{"formula": "Ag2FeSnSe4", "sg": "I-42m", "xc": "Boltzmann equation in r2SCAN", "remark": "without scattering by spins", "ratio of κL in the most conductive direction to that in the least conductive at 300 K (Boltzmann transport, r²SCAN)": 1.24, "minimum over directions of the lattice thermal conductivity κl at 300 K from r2SCAN Boltzmann transport [W/m-K]": 0.96, "orientation-averaged phonon thermal conductivity at 300 K from r²SCAN Boltzmann transport calculations [W/m-K]": 1.11}
{"formula": "zincblende Ge0.5Si0.5", "sg": "F-43m", "xc": "Boltzmann equation in r2SCAN", "ratio of κL in the most conductive direction to that in the least conductive at 300 K (Boltzmann transport, r²SCAN)": 1.00, "minimum over directions of the lattice thermal conductivity κl at 300 K from r2SCAN Boltzmann transport [W/m-K]": 135.14, "mean relative phonon linewidth at 300 K (r2SCAN) [%]": 0.2, "orientation-averaged phonon thermal conductivity at 300 K from r²SCAN Boltzmann transport calculations [W/m-K]": 135.14}
{"formula": "Mg5CdO6", "sg": "C2/m", "xc": "Boltzmann equation in r2SCAN", "ratio of κL in the most conductive direction to that in the least conductive at 300 K (Boltzmann transport, r²SCAN)": 1.23, "minimum over directions of the lattice thermal conductivity κl at 300 K from r2SCAN Boltzmann transport [W/m-K]": 8.16, "average relative linewidth ⟨Γ/ω⟩ at 300 K from the r2SCAN phonon Boltzmann equation [%]": 1.57, "orientation-averaged phonon thermal conductivity at 300 K from r²SCAN Boltzmann transport calculations [W/m-K]": 9.15}
{"formula": "Cu2HgSnSeS3", "sg": "Cm", "xc": "Boltzmann equation in r2SCAN", "remark": "without scattering by electrons", "ratio of κL in the most conductive direction to that in the least conductive at 300 K (Boltzmann transport, r²SCAN)": 1.40, "minimum over directions of the lattice thermal conductivity κl at 300 K from r2SCAN Boltzmann transport [W/m-K]": 1.46, "r2SCAN direction-averaged lattice thermal conductivity κL at 300 K [W/m-K]": 1.84}
{"formula": "CuSc2Se4", "sg": "Fd-3m", "xc": "Boltzmann equation in r2SCAN+rVV10", "remark": "without scattering by electrons; metallic, and in good metals electrons carry most of the heat; the lattice part leaves out scattering by electrons, so may be too high", "ratio of κL in the most conductive direction to that in the least conductive at 300 K (Boltzmann transport, r²SCAN)": 1.00, "minimum over directions of the lattice thermal conductivity κl at 300 K from r2SCAN Boltzmann transport [W/m-K]": 5.55, "orientation-averaged phonon thermal conductivity at 300 K from r²SCAN Boltzmann transport calculations [W/m-K]": 5.55}
{"formula": "Pb2AsI", "sg": "R-3m", "xc": "Boltzmann equation in r2SCAN+rVV10", "remark": "without scattering by electrons; metallic, and in good metals electrons carry most of the heat; the lattice part leaves out scattering by electrons, so may be too high", "ratio of κL in the most conductive direction to that in the least conductive at 300 K (Boltzmann transport, r²SCAN)": 1.36, "minimum over directions of the lattice thermal conductivity κl at 300 K from r2SCAN Boltzmann transport [W/m-K]": 1.06, "direction-averaged lattice thermal conductivity κL at 300 K from dispersion-corrected r2SCAN [W/m-K]": 1.3}
{"formula": "NiWO4 (nickel tungsten oxide)", "sg": "P2/c", "xc": "Boltzmann equation in r2SCAN", "remark": "without scattering by spins", "ratio of κL in the most conductive direction to that in the least conductive at 300 K (Boltzmann transport, r²SCAN)": 1.73, "minimum over directions of the lattice thermal conductivity κl at 300 K from r2SCAN Boltzmann transport [W/m-K]": 7.06, "r2SCAN direction-averaged lattice thermal conductivity κL at 300 K [W/m-K]": 9.3}
{"formula": "Zr2N2Po", "sg": "P63/mmc", "xc": "Boltzmann equation in r2SCAN", "remark": "without scattering by electrons; metallic, and in good metals electrons carry most of the heat; the lattice part leaves out scattering by electrons, so may be too high", "ratio of κL in the most conductive direction to that in the least conductive at 300 K (Boltzmann transport, r²SCAN)": 2.44, "minimum over directions of the lattice thermal conductivity κl at 300 K from r2SCAN Boltzmann transport [W/m-K]": 5.78, "r2SCAN direction-averaged lattice thermal conductivity κL at 300 K [W/m-K]": 11.32}